Computed values

At the DFT (PBEsol) level, CuSeO4 (Cmcm) (+1.5% uniaxial strain along [100], other dimensions held) shows a calculated energy gap of 0.00 eV.